With PBEsol, we obtain for tetragonal B3N2As (I-4m2, No. 119) (uniaxial strain ε = +2.25% along [110]) a strain energy of 5.463 meV/atom and a tension-positive uniaxial stress of 9.856 GPa. With PBEsol, we obtain for trigonal ordered Mg0.5Zn0.5Se (P3m1, No. 156) (uniaxial strain ∥ [0001]: -3%, transverse dimensions constant) a strain energy of 7.383 meV/atom and a tension-positive uniaxial stress of -2.962 GPa. With PBEsol, we obtain for SrAgO2 (C2/m) (-1.2% uniaxial strain along [001]) a strain energy of 0.609 meV/atom and a tension-positive uniaxial stress of -1.075 GPa. With r²SCAN, we obtain for rhombohedral GaAl3BAs5 (R3m, No. 160) ((0001) plane strained biaxially by -2.25%, remaining dimensions unchanged) a strain energy of 13.56 meV/atom and a mean in-plane stress (negative in compression) of -4.802 GPa. Calculations on zinc-blende ZnSe (F-43m, No. 216) (uniaxial strain ε = -1.5% along [111]) with PBEsol+U yield a strain energy of 1.829 meV/atom and a tension-positive uniaxial stress of -1.440 GPa. Calculations on tetragonal ordered In0.6Al0.4P (I-4m2, No. 119) (-1% biaxial strain parallel to (001)) with r²SCAN yield a strain energy of 1.643 meV/atom and a mean in-plane stress (negative in compression) of -1.130 GPa. With MACE-MPA-0+D3(BJ) (machine-learned potential), we obtain for Ga2TeS (P63mc) (+0.8% biaxial strain in the (0001) plane) a strain energy of 0.723 meV/atom and a mean in-plane stress (negative in compression) of 0.559 GPa. Calculations on tetragonal lanthanum iron aluminum oxide (La2FeAlO6) (I4/m, No. 87) (-1.5% biaxial strain parallel to (001)) with r²SCAN (remark: not the ground state; doubtful: two programs disagree under PBEsol) yield a strain energy of 5.477 meV/atom.